Q: What does r2SCAN meta-GGA give for a Ni-for-Ta substitution (NiTa) in Ba3SrTa2O9 in P-3m1, #164 (1 in 4)?
A: The lattice constant a is 5.904 Å, the lattice constant c is 7.474 Å, the mean distance from the doped site to its 6 nearest neighbours is 1.911 Å and the change in volume per atom is -3.186 %.

Q: What does DFT (PBEsol) give for CoPt2Cu2 in R3m, #160?
A: The lattice constant a is 2.665 Å, the lattice constant c is 31.56 Å, the density is 14.79 g/cm³, the mean distance to the nearest neighbour is 2.572 Å and the shortest distance between two atoms is 2.489 Å.

Task: estimate the r2SCAN meta-GGA result for a S-for-P substitution (SP) in ordered In0.5Ga0.5P0.5Sb0.5 in P3m1, #156 (1 in 9).
Answer: lattice constant a 4.275 Å, lattice constant c 6.957 Å, mean distance from the doped site to its 4 nearest neighbours 2.630 Å and change in volume per atom 1.150 %

Task: estimate the r2SCAN meta-GGA result for a Pd-for-W substitution (PdW) in α-tungsten trioxide in P4/ncc, #130 (1 in 8).
Answer: lattice constant a 5.209 Å, lattice constant c 7.898 Å, mean distance from the doped site to its 5 nearest neighbours 1.915 Å and change in volume per atom -1.036 %

Task: estimate the r2SCAN meta-GGA result for Re substituting for Al (6-fold site) in Cu2Al3 in P-3m1 (1 in 18).
Answer: lattice constant a 4.117 Å, lattice constant c 4.979 Å, mean distance from the doped site to its 6 nearest neighbours 2.646 Å and change in volume per atom 0.479 %

Q: What does r2SCAN meta-GGA give for Sr6IrPt in P-31c, #163?
A: The lattice constant a is 7.377 Å and the lattice constant c is 14.20 Å.

Q: What does HSE06 hybrid DFT give for BaSrSbI in R3m?
A: The lattice constant a is 4.969 Å, the lattice constant c is 24.33 Å, the density is 4.534 g/cm³, the mean distance to the nearest neighbour is 3.409 Å and the shortest distance between two atoms is 3.290 Å.

Task: estimate the r2SCAN meta-GGA result for La substituting for Nb (next to 5 Au and 9 Nb) in Nb3Au2 in I4/mmm (1 in 15).
Answer: lattice constant a 3.441 Å, lattice constant c 15.44 Å, mean distance from the doped site to its 14 nearest neighbours 3.160 Å and change in volume per atom 3.357 %

Task: estimate the HSE06+D3 result for VOF3 in Cmc21.
Answer: lattice constant a 8.277 Å, lattice constant b 5.959 Å, lattice constant c 5.587 Å, density 2.987 g/cm³, mean distance to the nearest neighbour 1.670 Å and mean spacing of the layers 4.138 Å
Measurements on VOF3 (phase not stated) find a density of 2.459 g/cm³ (293 K, pycnometry).

Q: What does r2SCAN+D3(BJ) give for a Cl-for-Se substitution (ClSe) (site 2 of 2) in Se2S in P2_1, #4 (1 in 24)?
A: The lattice constant a is 4.174 Å, the lattice constant b is 8.311 Å, the lattice constant c is 4.790 Å, the mean distance from the doped site to its 2 nearest neighbours is 2.624 Å and the change in volume per atom is 2.531 %.

Task: estimate the r2SCAN meta-GGA result for SrPdAg4 in F-43m, #216.
Answer: lattice constant a 7.843 Å

Q: What does r2SCAN meta-GGA give for NaIrS2 in P-3m1?
A: The lattice constant a is 3.638 Å, the lattice constant c is 6.263 Å, the density is 6.461 g/cm³, the mean distance to the nearest neighbour is 2.521 Å and the shortest distance between two atoms is 2.403 Å.

Task: estimate the r2SCAN meta-GGA result for a Bi-for-Te substitution (BiTe) (site 2 of 2) in ordered CdS0.25Te0.75 in Amm2, #38 (1 in 12).
Answer: lattice constant a 4.453 Å, lattice constant b 9.097 Å, lattice constant c 12.90 Å, mean distance from the doped site to its 4 nearest neighbours 2.831 Å and change in volume per atom 0.208 %

Task: estimate the r2SCAN meta-GGA result for YPt2Al3 in P6/mmm.
Answer: lattice constant a 5.378 Å and lattice constant c 4.176 Å

Task: estimate the DFT (PBEsol) result for a (110) thin film of Y2CuGa (about 7 Å thick).
Answer: lattice constant a 4.937 Å, lattice constant b 6.982 Å, mean distance to the nearest neighbour 2.925 Å and height between the outermost atoms 5.149 Å

Task: estimate the r2SCAN meta-GGA result for TiV2Mo in Fm-3m, #225.
Answer: lattice constant a 6.160 Å, density 6.983 g/cm³, mean distance to the nearest neighbour 2.667 Å and shortest distance between two atoms 2.667 Å

Task: estimate the r2SCAN meta-GGA result for a Fe-for-Al substitution (FeAl) in chalcopyrite silver aluminum telluride (1 in 8).
Answer: lattice constant a 6.367 Å, lattice constant c 12.09 Å, mean distance from the doped site to its 4 nearest neighbours 2.603 Å and change in volume per atom -0.331 %

Task: estimate the r2SCAN meta-GGA result for an I-for-S substitution (IS) in CuHfNS in R-3m, #166 (1 in 8).
Answer: lattice constant a 3.666 Å, lattice constant c 30.22 Å, mean distance from the doped site to its 4 nearest neighbours 2.915 Å and change in volume per atom 4.617 %

Q: What does DFT (PBEsol) give for a (001) thin film of Ta4Au (about 11 Å thick ({110} on the underlying cubic axes))?
A: The lattice constant a is 3.420 Å, the lattice constant b is 4.500 Å, the mean distance to the nearest neighbour is 2.775 Å and the height between the outermost atoms is 8.851 Å.

Task: estimate the DFT (PBEsol) result for a Co-for-Ni substitution (CoNi) in Ba3CaNi in R-3m, #166 (1 in 7).
Answer: lattice constant a 8.528 Å, lattice constant c 10.42 Å, mean distance from the doped site to its 6 nearest neighbours 2.958 Å and change in volume per atom -0.893 %

Task: estimate the DFT (PBEsol) result for a Zn-for-Ag substitution (ZnAg) (site 6 of 8) in Ag8CuIn5 in P3m1, #156 (12.5% Zn).
Answer: lattice constant a 3.050 Å, lattice constant c 32.65 Å, mean distance from the doped site to its 12 nearest neighbours 2.819 Å and change in volume per atom -0.849 %

Q: What does r2SCAN meta-GGA give for Pd substituting for Au (site 2 of 2) in Au in C2/m (1 in 27)?
A: The lattice constant a is 5.016 Å, the lattice constant b is 2.891 Å, the lattice constant c is 7.410 Å, the mean distance from the doped site to its 12 nearest neighbours is 2.892 Å and the change in volume per atom is -0.644 %.

Q: What does r2SCAN meta-GGA give for Pt3NiAl5 in P3m1?
A: The lattice constant a is 4.147 Å and the lattice constant c is 10.10 Å.

Q: What does DFT (PBEsol) give for a (100) thin film of NiS2 (nickel disulfide) (about 9 Å thick)?
A: The lattice constant a is 3.477 Å, the lattice constant b is 5.496 Å, the mean distance to the nearest neighbour is 2.125 Å and the height between the outermost atoms is 8.345 Å.

Q: What does r2SCAN meta-GGA give for RuNi5Al6 in Cmmm, #65?
A: The lattice constant a is 4.083 Å, the lattice constant b is 12.28 Å, the lattice constant c is 5.746 Å, the density is 6.415 g/cm³, the mean distance to the nearest neighbour is 2.471 Å and the shortest distance between two atoms is 2.456 Å.

Q: What does r2SCAN+D3(BJ) give for an As-for-S substitution (AsS) (site 5 of 10) in ordered W0.8Mo0.2S2 in R3m, #160 (1 in 30)?
A: The lattice constant a is 3.178 Å, the lattice constant c is 91.94 Å, the mean distance from the doped site to its 3 nearest neighbours is 2.525 Å and the change in volume per atom is -0.378 %.

Q: What does DFT (PBEsol) give for a (0001) thin film of Rh2In3 (about 11 Å thick)?
A: The lattice constant a is 4.465 Å, the mean distance to the nearest neighbour is 2.716 Å and the height between the outermost atoms is 9.293 Å.

Q: What does HSE06 hybrid DFT give for a Te-for-Se substitution (TeSe) in LiCuGa2Se4 in I-42m, #121 (5% Te)?
A: The lattice constant a is 5.568 Å, the lattice constant c is 11.77 Å, the mean distance from the doped site to its 4 nearest neighbours is 2.602 Å and the change in volume per atom is 1.222 %.

Q: What does DFT (PBEsol) give for a Sn-for-vanadium substitution (Sn_V) in FeVO4 (iron vanadate) in I-4m2, #119 (1 in 4)?
A: The lattice constant a is 5.783 Å, the lattice constant c is 8.323 Å, the mean distance from the doped site to its 4 nearest neighbours is 1.944 Å and the change in volume per atom is 2.598 %.

Q: What does r2SCAN meta-GGA give for ordered In0.75Ga0.25Bi in P-43m, #215?
A: The lattice constant a is 6.457 Å.

Task: estimate the HSE06 hybrid DFT result for a Sn-for-Si substitution (SnSi) in orthorhombic barium metasilicate (1 in 8).
Answer: lattice constant a 4.564 Å, lattice constant b 5.714 Å, lattice constant c 12.67 Å, mean distance from the doped site to its 4 nearest neighbours 1.950 Å and change in volume per atom 2.103 %

Q: What does r2SCAN meta-GGA give for Au2CuAlTe4 in I-42m, #121?
A: The lattice constant a is 6.016 Å and the lattice constant c is 12.63 Å.